{"compound": "Al2B5N7", "space_group": "#8", "method": "r2SCAN", "calculated widest gap near the Fermi level [eV]": 2.369, "calculated gap between filled and empty levels [eV]": 2.369}
{"compound": "IrCo4Ni", "space_group": "C2", "method": "BEEF-vdW", "net moment [μB/atom]": 1.30}
{"compound": "Co5Pd", "space_group": "#123", "method": "AM05", "net moment [μB/atom]": 1.41}
{"compound": "Ir5Ta4", "space_group": "#139", "method": "HSE06", "volume [Å³/atom]": 15.7}
{"compound": "PbSn4Te5", "space_group": "I4/m", "method": "PET-OMat-S (machine-learned potential)", "energy of formation [eV/atom]": -0.32}
{"compound": "GdKNaO5Ta", "space_group": "#129", "method": "HISS", "net moment [μB/atom]": 0.78}
{"compound": "La5P2S4Y", "space_group": "#1", "method": "r2SCAN", "density [g/cm³]": 5.282, "mean distance to the nearest neighbour [Å]": 2.882, "lattice constant a [Å]": 7.206, "lattice constant b [Å]": 7.208, "lattice constant c [Å]": 7.212, "mean distance from Y to its 6 nearest neighbours [Å]": 2.858}
{"compound": "Cr3Cu2S8Sb", "space_group": "#166", "method": "HSE06", "density of states within about 0.4 eV of the Fermi level [states/eV per atom]": 0.118, "spin polarisation near the Fermi level [%]": 18.40, "largest spin moment on one atom [μB]": 2.877}